Simulation summary

- K₂LiAlP₂ [Ibam], hole self-trapping: r2SCAN (remark: no self-trapped carrier was found) polaron binding energy 0.00 eV
- tetraindium triselenide (In₄Se₃) [Pnnm], small electron polaron: r²SCAN+rVV10 (remark: no self-trapped carrier was found) polaron binding energy 0.00 eV
- wurtz-stannite Li₂CdSiS₄, hole self-trapping: r2SCAN polaron binding energy 0.21 eV, height of the level above the top of the valence band 0.82 eV, lattice deformation energy 0.61 eV, hopping barrier 0.14 eV
- Cs3Y(PO4)2 [P21], self-trapped hole: r2SCAN polaron binding energy 1.05 eV, height of the level above the top of the valence band 2.38 eV, lattice deformation energy 1.33 eV, hopping barrier 0.45 eV
- NaBa₄Sb₃O₁₂ [Im-3m], hole self-trapping: r2SCAN polaron binding energy 0.47 eV, height of the level above the top of the valence band 1.53 eV, lattice deformation energy 1.06 eV, hopping barrier 0.15 eV
- β-silver aluminium oxide, small electron polaron: r2SCAN (remark: no self-trapped carrier was found) polaron binding energy 0.00 eV
- Ag₂BeSnSe₄ [I-4], small electron polaron: r²SCAN+rVV10 (remark: no self-trapped carrier was found) polaron binding energy 0.00 eV
- Sr₂TaN₃ [Cmc2₁], small electron polaron: r2SCAN (remark: no self-trapped carrier was found) polaron binding energy 0.00 eV
- LaAgOTe [P4/nmm], hole self-trapping: r2SCAN (remark: no self-trapped carrier was found) polaron binding energy 0.00 eV
- strontium gallate (SrGa₂O₄) [P2₁/c], small electron polaron: r2SCAN (remark: no self-trapped carrier was found) polaron binding energy 0.00 eV
- CdAlSbS [R3m], small electron polaron: r²SCAN+rVV10 (remark: no self-trapped carrier was found) polaron binding energy 0.00 eV
- huntite-type neodymium gallium borate, small electron polaron: r2SCAN polaron binding energy 0.82 eV, level position below the CBM 3.07 eV, lattice deformation energy 2.25 eV
- AgGeSbO₅ [C2/c], hole self-trapping: r2SCAN polaron binding energy 0.65 eV, height of the level above the top of the valence band 1.42 eV, lattice deformation energy 0.77 eV, hopping barrier 0.26 eV
- silicon dicarbodiimide (Si(CN₂)₂) [Pn-3m], hole self-trapping: r2SCAN (remark: The perfect crystal gains by a distortion that a defect or a carrier set off in another calculation, so it is probably unstable at 0 K, and these numbers are for the undistorted form) polaron binding energy 0.19 eV, height of the level above the top of the valence band 0.67 eV, lattice deformation energy 0.48 eV
- CaSn2F6 [P-1], self-trapped hole: r²SCAN+rVV10 polaron binding energy 0.91 eV, height of the level above the top of the valence band 2.36 eV, lattice deformation energy 1.45 eV, hopping barrier 0.49 eV
- Bi₂TeO₆ [P2₁/c], hole self-trapping: r2SCAN polaron binding energy 0.76 eV, height of the level above the top of the valence band 1.99 eV, lattice deformation energy 1.23 eV